Computed values

Q: What does r2SCAN give for a random alloy of ZnGeAs1.786P0.214 (I-42d)?
A: The average volume per atom is 22.2 Å3/atom.

Q: What does r2SCAN give for B33 AlZr (001) (AlZr-terminated, with AlZr beneath)?
A: The surface energy is 1.82 J/m2.

Q: What does r2SCAN+rVV10 with HSE06 band edges give for an Ag antisite on the Sn site (Ag_{Sn}) in SnAg2Te2Se (Cmc21, #36) (remark: further charges may be stable)?
A: The unpaired electron count at charge 0 is 1, the unpaired electron count at charge -1 is 2 and the unpaired electron count at charge -2 is 1.

Task: estimate the r2SCAN result for MoTiC2 (10-11) (R-3m, #166) (terminated by a half-occupied layer of C, with Mo beneath and, on the other side, terminated by a half-occupied layer of C, with Ti beneath).
Answer: mean E_surf 2.53 J/m2 and average tensile surface stress (τ11 + τ22)/2 0.7 N/m